Calculated properties

- interstitial O in loosely packed, low-density amorphous InGaZnO4 (4.75 g/cm³), charge 0, as a peroxide ion, with O bonded to Zn at 2.01 Å, In at 2.25 Å, and O bonded to Ga at 1.90 Å, In at 2.27 Å: r2SCAN (remark: a learned potential made the glass) O–O bond length 1.482 Å, harmonic frequency of the defect's highest localized mode with the host clamped 878 cm^-1, average net Bader charge on that O -0.71 e
- a-SiO2 slab with 4.1 surface OH per nm², (cyclopentadienyl)tris(dimethylamido)hafnium adsorbed on a full inhibitor layer of 1,2,4-triazole (bound by triazole + OH* → C2H2N3* + H2O; 3.4 per nm²), less one molecule per cell,, 1.45 nm² cell: ωB97M-V//r2SCAN+rVV10 (remark: not checked against measurements; one patch of a glass that a learned potential made; the slab has a lower form) adsorption energy for molecular (undissociated) adsorption, negative if favorable -1.04 eV
- wurtzite GaN, interstitial O (O_i), in its lowest form at each charge: r2SCAN (remark: the same atoms are lower as another defect; not checked against measurements) lowest eigenvalue of the elastic dipole tensor in charge state +1, with the Fermi level at the VBM (positive for lattice expansion) 11.3 eV, intermediate principal component of the defect elastic dipole in charge state +1, Fermi energy at the valence-band maximum, positive for a defect that expands the host 13.1 eV, largest principal value of the elastic dipole tensor in charge state +1 with the Fermi level at the VBM (positive for lattice expansion) 21.6 eV
- amorphous Si3N4 with 4.3 NH2 and 4.3 NH per nm², reaction [C4H10O3Si]H* + HfCl4 → [C4H10O3Si]HfCl3* + HCl at a full inhibitor layer of butyltrihydroxysilane (bound by Si(nBu)(OH)3 + NH2* → SiC4H11O3* + NH3; 3.4 per nm²), less one molecule per cell,, 1.16 nm² cell: r2SCAN+rVV10 (remark: not checked against measurements; its edge-sharing tetrahedra may be unusually reactive; one patch of a glass that a learned potential made; the reference layer relaxed to a lower form; the slab has a lower form) reaction energy to the adsorbed products, relative to the separated reactants -0.87 eV, reaction energy including product desorption, relative to the separated reactants -0.49 eV
- HfO2 with the monoclinic P21/c structure, Gd acceptors on 6.25% of the cation sublattice, O-site vacancies (1.56%) providing charge compensation, clamped to the polar phase's (001) plane at -2% biaxial strain, in its own lowest orientation, one quasi-random Hf30Gd2O63 cell: r2SCAN (remark: not checked against measurements) one third of the trace of the static dielectric tensor at fixed strain 16.7, static κ normal to the film at fixed strain, long axis out-of-plane, 2-fold axis in-plane 14.8, average high-frequency dielectric constant ε∞ 4.52, lowest principal clamped static permittivity ε^S 14.3, intermediate principal static dielectric constant (strain-clamped) 17.6, largest principal static relative permittivity ε^S 18.3
- Cu2O(100) with 5.6 bridging OH per nm² (a model of copper's native oxide), reaction AlMe3 → C3H8Al* + H* (by C-H scission; AlMe3 = trimethylaluminium), 1.43 nm² cell: HSE06-D3(BJ)//r2SCAN+rVV10 (remark: not checked against measurements) reaction energy to the adsorbed products, relative to the separated reactants -0.83 eV
- 3C-SiC (F-43m) with Ga on 3.7% of the C sites (1.8×10²¹ cm⁻³), periodic array of neutral dopants, at the undoped r2SCAN lattice, no spin-orbit coupling: TASK on r2SCAN geometries (remark: not checked against measurements) net magnetic moment per dopant 0.86 μB, spin magnetic moment at the Ga site 0.22 μB, magnetic moment on the ligands of Ga 0.16 μB
- ClF3 adsorbed on a free monolayer of MoS2, coverage 0.72 per nm², intact: r2SCAN+rVV10 nearest nonbonded approach of adsorbate Cl to surface S 2.82 Å, largest change in Cl-F bond length on adsorption 0.030 Å
- amorphous Al2O3 on amorphous In3GaZn2O8, O atom (bonded to 1 H at 1.02 Å and 2 Al at 1.75 to 1.81 Å; bonded to the added H; 3.6 Å into the amorphous Al2O3 from the interface) at interstitial H (charge +1; 4.1 Å into the amorphous Al2O3 from the interface) in a stack: HSE06 ΔSCF (remark: atoms' shifts narrowly missed their lab check; one small model of the interface; includes a wider rearrangement of the stack) ΔEB(O 1s) relative to the same atom in the defect-free system 1.64 eV
- gas-phase dissociative electron attachment e⁻ + SiCl(NMe2)3 → SiCl(NMe2)2⁻ + NMe2: B2GP-PLYP-D3(BJ)//ωB97X-D3(BJ) (remark: not checked against measurements) thermodynamic threshold (T = 0 K) 2.65 eV
- the reaction CH2CHCH* + O* → CH2CHC* + OH* on Ir(211): rev-vdW-DF2 (remark: a much lower path may exist) C-H bond length in the transition state (breaking bond) 1.24 Å, H-O separation at the saddle point for the nascent bond 1.36 Å, absolute value of the transition-state imaginary frequency, frozen slab 1009 cm^-1, total net Bader charge of the adsorbed species in the TS geometry -0.98 e, zero-point energy contribution to the forward activation barrier -0.14 eV
- sinoite (Si2N2O), complex formed by an O-site vacancy and B on the Si site (VO–BSi), charge +1, atom: N with 1 B at 1.47 Å and 2 Si at 1.74 to 1.75 Å, 1.5 Å from the defect: r2SCAN ΔSCF (remark: such values missed their lab check) ΔBE(N 1s) vs. defect-free bulk 0.69 eV, initial-state contribution to the N 1s core-level shift relative to the perfect crystal 0.76 eV, final-state contribution to the N 1s core-level shift relative to the perfect crystal -0.07 eV
- hydroxylated monoclinic ZrO2(-111), with 4.5 bridging OH per nm², reaction [C4H11O3P]* + Ru(tmm)(CO)3 → [C4H11O3P]Ru(tmm)(CO)2* + CO (Ru(tmm)(CO)3 = tricarbonyl(trimethylenemethane)ruthenium) at a full inhibitor layer of butylphosphonic acid (bound by BuPO3H2 + OH* → PC4H10O3* + H2O; 4.5 per nm²), 1.33 nm² cell, gas at 10 Pa: transition-state theory on r2SCAN+rVV10 (remark: not checked against measurements; an unconfirmed saddle; the reference layer relaxed to a lower form; the separated products may be too high; with estimated vibrations) log₁₀ of the net reaction rate per surface site (s⁻¹) at 150 °C, side reactions ignored -21.5, log₁₀ of the net reaction rate per surface site (s⁻¹) at 250 °C, side reactions ignored -17.3, log₁₀ of the net reaction rate per surface site (s⁻¹) at 350 °C, side reactions ignored -14.5
- AlCl3 adsorbed on hydroxylated tetragonal SrTiO3(001), SrO-terminated, with 3.3 OH bridging two Sr and 3.3 lattice OH per nm², coverage 0.83 per nm², intact: ωB97M-V//r2SCAN+rVV10 (remark: not checked against measurements; the real surface's reconstruction is left out; the surface is metastable, as it has a lower form) adsorption energy E_ads, with ½ E(Al2Cl6) as the adsorbate reference -3.70 eV
- gaseous 1,2,4-triazole, N atom (bonded to C and N), isolated molecule: r2SCAN+rVV10 N-C bond distance 1.32 Å, r(N-N) 1.35 Å
- Al on Si's site with added H near the interface of nitrided SiO2 on the polar faces of 4H-SiC, 3.1 Å into the 4H-SiC from interface 1, the Si face, (0001), of 4H-SiC against nitrided SiO2: HISS (remark: one site in one model; not checked against measurements) energy released on binding a free H atom, with the defect in charge state 0 both before and after 3.57 eV, binding energy with respect to free atomic hydrogen (positive when bound) for EF at the valence band edge of 4H-SiC 3.57 eV, Eb vs. free H atom (EF = Ev + Eg/2 in 4H-SiC, > 0 if bound) 1.99 eV, Eb vs. free H atom (EF = Ec of 4H-SiC, > 0 if bound) 0.15 eV
- monoclinic HfO2, interstitial Au (Au_i), in its lowest form at each charge: DD-r2SCAN (remark: not checked against measurements) lowest eigenvalue of the elastic dipole tensor in charge state +1, with the Fermi level at the VBM (positive for lattice expansion) 10.6 eV, intermediate principal component of the defect elastic dipole in charge state +1, Fermi energy at the valence-band maximum, positive for a defect that expands the host 14.5 eV, largest principal value of the elastic dipole tensor in charge state +1 with the Fermi level at the VBM (positive for lattice expansion) 23.4 eV
- electron-impact cracking of TeO2Br gas to TeOBr⁺ + O + 2e⁻: r2SCAN-D4//ωB97X-D3(BJ) (remark: not checked against measurements) thermodynamic threshold (T = 0 K) 11.67 eV
- one H2 molecule on free-standing graphene with a divacancy: r2SCAN+rVV10 (remark: r2SCAN+rVV10 missed its lab check on the few such cases measured; the molecule can also react with the sheet) ΔETS for permeation (vs. free gas) 4.33 eV, energy of physisorption (negative if energetically favourable) -0.051 eV, through-plane migration barrier (physisorbed state → TS) 4.38 eV
- dissociation step *CCCHCC → *CHCC + *C2 on the Al-terminated (001) facet of theta-phase CuAl2: harmonic transition-state theory on r2SCAN+rVV10//rev-vdW-DF2 (remark: the same calculation in rev-vdW-DF2 missed its lab check on barriers; the surface itself rearranges) log10(k_rev/s⁻¹) at 300 °C, per site at unit coverages 7.7
- Ta [#229], in biaxial tension in (100), equal strains in the plane, free along its normal: r2SCAN length of the most stretched Ta–Ta bond at 0% biaxial strain 3.303 Å, length of the most stretched Ta–Ta bond at 0.8% biaxial strain 3.329 Å, length of the most stretched Ta–Ta bond at 2% biaxial strain 3.369 Å, length of the most stretched Ta–Ta bond at 3% biaxial strain 3.402 Å, length of the most stretched Ta–Ta bond at 3.5% biaxial strain 3.419 Å, length of the most stretched Ta–Ta bond at 3.8% biaxial strain 3.427 Å
- amorphous In-Ga-Zn-O (In:Ga:Zn = 4:2:3), O atom (bonded to 2 In and 1 Ga; 2.82 Å from the defect) at an O vacancy (charge 0; the missing O was bonded to 3 In; nearest metals In at 1.6 Å, In at 2.0 Å, In at 2.2 Å, Ga at 3.0 Å and Zn at 3.2 Å): HSE06 on r2SCAN geometries (remark: such values missed their lab check; a learned potential made the glass) ¹⁷O C_Q 6.04 MHz
- Cu at a Σ = 13 (31-40)[0001] symmetric tilt GB in hexagonal close-packed Ru, one solute atom per 0.83 nm²: PBEsol (remark: the same calculation in r2SCAN missed its lab check) minimum segregation energy over all sites, relative to a substitutional site in bulk Ru (negative if bound) -0.78 eV
- wurtzite AlN with Zn on 4.17% of the cation sites and Ti on 4.17% of the cation sites, stress-free, one quasi-random Al44Zn2Ti2N48 cell: PBEsol (remark: the same calculation in r2SCAN+rVV10 missed its lab check) thickness-mode electromechanical coupling coefficient kt² 7.8 %
- AlEt3 adsorbed on bare β-Ga2O3(010), coverage 0.73 per nm², reacted: split into AlC4H10 (on Ga and O) and C2H5 (on Ga), 1 Al-C bond opened: HSE06-D3//r2SCAN+rVV10 (remark: not checked against measurements; counts from the monomer, though the vapour can be largely dimers; the surface is metastable, as it has a lower form; other products may be lower) adsorption energy of the reacted state relative to the gas-phase molecule (negative if exothermic) -5.25 eV
- 4-atom Ni cluster on the Rh(111) surface, lowest form found, unreacted with the surface: PBEsol (remark: the same calculation in r2SCAN+rVV10 missed its lab check) binding energy per atom relative to isolated adatoms (positive = bound) 0.44 eV, adatom detachment energy (one atom, final state an isolated adatom) 0.65 eV, energy per atom relative to the bulk metal 0.73 eV, Eb/n relative to isolated gas-phase atoms (positive = bound) 4.73 eV, fragmentation energy, N → 2 + 2 atoms, both fragments adsorbed 1.05 eV
- gaseous BiS⁺, singlet, cation of: bismuth monosulfide: ωB97X-D3(BJ) Hirshfeld charge on Bi 0.95 e, Hirshfeld charge on S 0.05 e
- amorphous In-Ga-Zn oxide (In:Ga:Zn = 5:1:3), Zn atom (bonded to 4 O; 3.24 Å from the defect) at interstitial H (charge -1; as a hydroxyl; nearest metals In at 2.4 Å, In at 2.6 Å, In at 2.6 Å, Ga at 2.7 Å and In at 3.0 Å): LAK on r2SCAN geometries (remark: such values missed their lab check; a learned potential made the glass; the structure isn't a minimum in HSE06; it may ionize in a larger cell; metals trap two of the electrons, and in HSE06 such forms are almost never as stable as charge +1) ⁶⁷Zn NQCC (C_Q) 17.9 MHz
- gaseous CH3OO, name: methylperoxyl radical: B2GP-PLYP-D3(BJ)//ωB97X-D3(BJ) (remark: the ion is at best metastable) adiabatic IP 10.07 eV
- gas-phase reaction Al(dmap)Cl2 → AlCl2 + dmap, dmap: 1-dimethylamino-2-propoxide: a collision-limit estimate on CCSD(T)//PBE0-D3(BJ) with Lindemann falloff (remark: not checked against measurements) log10(k_max / s⁻¹) at 300 °C in 100 Pa N2, with k_max an upper bound on the rate constant -35.3
- SiClCH3 on Si-terminated MnP-type RhSi(011), axes b < a < c: RPBE//rev-vdW-DF2 (remark: the same calculation in rev-vdW-DF2 missed its lab check; some starts fell apart, so it may be short-lived) energy of formation from CH4(g), SiH4(g), HCl(g) and H2(g) -0.92 eV
- Cd diffusion along the Σ9 (221)[1-10] symmetric tilt grain boundary in fcc Cu: PBEsol (remark: the same calculation in r2SCAN missed its lab check; may depend on the cell's width) cadmium interstitial or interstitialcy migration barrier in the [11-4] direction 0.78 eV